Computed values

Q: What does r2SCAN+rVV10 give for C12H12N2O4S2 (space group C2/c)?
A: The ⟨V_Bader⟩(C) is 9.0 Å³, the ⟨V_Bader⟩(H) is 5.6 Å³, the ⟨V_Bader⟩(O) is 15.2 Å³, the ⟨V_Bader⟩(N) is 13.0 Å³ and the ⟨V_Bader⟩(S) is 32.3 Å³.

Q: What does DFT (r2SCAN) give for VMnIrAl intermetallic (space group No. 216)?
A: The interband ε_2 at 3 eV is 33 and the interband ε_2 at 5 eV is 11.

Q: What does DFT (r2SCAN) give for Ag8Zn intermetallic (space group No. 139)?
A: The heat of formation is 0.0 eV atom⁻¹.

Q: What does DFT (r2SCAN) give for Sc3Cu4Ga7 intermetallic (space group No. 12)?
A: The cell volume per atom is 16 Å³ per atom.

Task: estimate the r2SCAN+rVV10 result for AuTeBr7 (space group P-1).
Answer: hull distance 12 meV atom⁻¹, cohesive energy of the solid 2.14 eV atom⁻¹, density ρ 4.83 g/cm^3 and formation energy per atom including spin-orbit coupling -0.284 eV atom⁻¹

Q: What does DFT (r2SCAN) give for Sc2Ni2Al intermetallic (space group No. 15)?
A: The real dielectric function ε_1(633 nm) is -3.2 and the optical dielectric constant (imaginary part, 633 nm) is 17.

Q: What does r2SCAN+rVV10 give for the cesium platinum oxide Cs2PtO2 (space group No. 139)?
A: The average spin moment per Pt atom including induced moments is 2 μ_B.

Q: What does r2SCAN + SOC give for the magnesium tin fluoride MgSnF6 (space group No. 148)?
A: The spin splitting of the valence band is 0.00 meV, the spin-splitting parameter α of the valence band is 0.00 eV Å, the spin splitting Δ_CB is 0.00 meV and the spin-splitting coefficient α_CB is 0.00 eV Å.

Q: What does DFT (r2SCAN) give for the cesium rubidium technetium oxide Cs3RbTc2O8 (space group No. 12)?
A: The hull distance is 7 meV atom⁻¹, the cohesive energy of the solid is 4.57 eV atom⁻¹ and the density ρ is 4.30 g/cm^3.

Task: estimate the DFT (r2SCAN) result for Sc11Ag4Zn9 intermetallic (space group No. 65).
Answer: Sc 3d partial density of states at the Fermi level per eV per Sc atom 1.14, Ag 4d partial density of states at the Fermi level per eV per Ag atom 0.050 and Zn 3d partial density of states at the Fermi level per eV per Zn atom 0.018

Task: estimate the r2SCAN+rVV10 shifted to the HSE06 gap result for ZrSe3 (space group P21/m).
Answer: calculated optical absorption onset relative to E_g 0.60 eV, direct optical absorption onset E_onset at 10 μm⁻¹ 2.10 eV, absorption coefficient at 589 nm from direct transitions 10 per μm and photovoltaic efficiency limit of a 0.5 μm film from direct optical transitions 16.5 %

Q: What does DFT (r2SCAN) give for ordered Hf0.5Zr0.5P (space group No. 164)?
A: The width of the energy range where the principal components of Re ε differ in sign is 0.00 eV and the average imaginary part of the interband relative permittivity (800–2500 nm) is 34.

Q: What does DFT (r2SCAN) give for Ca2GeAs2 (space group No. 36)?
A: The electron effective mass along the a axis is 0.14 m_e, the electron effective mass along c is 0.78 m_e and the effective mass of electrons along the crystallographic b axis is 2.7 m_e.

Task: estimate the DFT (r2SCAN) result for Ba3Al2(HPO3)6 (space group No. 148).
Answer: ⟨V_Bader⟩(Ba) 23.8 Å³, ⟨V_Bader⟩(Al) 3.2 Å³, ⟨V_Bader⟩(H) 10.0 Å³, ⟨V_Bader⟩(P) 3.5 Å³ and ⟨V_Bader⟩(O) 15.2 Å³

Task: estimate the r2SCAN+U result for the erbium copper oxide Er2Cu2O5 (space group No. 33).
Answer: average net Bader charge per Er atom 2.20 e, average net Bader charge per Cu atom 1.12 e and average net Bader charge per O atom -1.33 e

Q: What does DFT (r2SCAN) give for Pb2ScSbO6 (space group No. 15)?
A: The hole effective mass at 3° from [10−1] is 0.97 m_e, the b-axis hole effective mass is 1.1 m_e and the hole effective mass at 3° from [101] is 1.5 m_e.

Task: estimate the DFT (r2SCAN) result for ScZrNi2 (space group Amm2).
Answer: stiffness coefficient c44 23.4 GPa, stiffness coefficient c55 49.8 GPa and stiffness coefficient c66 55.7 GPa

Task: estimate the DFT (r2SCAN) result for MoNi2Pd6 intermetallic (space group No. 12).
Answer: average net Bader charge per Mo atom 0.85 e, average net Bader charge per Ni atom 0.08 e and average net Bader charge per Pd atom -0.17 e

Task: estimate the DFT (r2SCAN) result for LaCoNiH6 (space group P-6m2).
Answer: magnetic moment 0.1 μ_B/atom

Q: What does DFT (r2SCAN) give for the manganese iron phosphide MnFe6P4 (space group No. 187)?
A: The intensity reflection coefficient at 450 nm is 49 %, the intensity reflection coefficient at 550 nm is 52 %, the intensity reflection coefficient at 633 nm is 55 % and the intensity reflection coefficient at 650 nm is 56 %.

Task: estimate the DFT (r2SCAN) result for the barium indium germanide BaIn3Ge (space group No. 107).
Answer: intensity reflection coefficient at 450 nm 63 %, intensity reflection coefficient at 550 nm 63 %, intensity reflection coefficient at 633 nm 61 % and intensity reflection coefficient at 650 nm 61 %

Task: estimate the DFT (r2SCAN) result for Pb2Cd3(SeO3)4I2 (space group No. 13).
Answer: ⟨V_Bader⟩(Pb) 24.5 Å³, ⟨V_Bader⟩(Cd) 14.2 Å³, ⟨V_Bader⟩(Se) 17.1 Å³, ⟨V_Bader⟩(I) 49.9 Å³ and ⟨V_Bader⟩(O) 14.0 Å³

Q: What does r2SCAN shifted to the HSE06 gap give for the neodymium beryllium chromium sulfide Nd3BeCrS7 (space group No. 173)?
A: The ordinary refractive index at 589 nm is 2.88 and the real part of the refractive index for E ∥ c at 589 nm is 2.99.

Q: What does DFT (r2SCAN) give for the calcium hafnium platinum silicide Ca2HfPt4Si3 (space group No. 115)?
A: The interband ε_2 at 0.5 eV is 76, the interband ε_2 at 0.75 eV is 40, the interband ε_2 at 1 eV is 23, the interband ε_2 at 1.25 eV is 18, the interband ε_2 at 1.5 eV is 19 and the interband ε_2 at 2 eV is 13.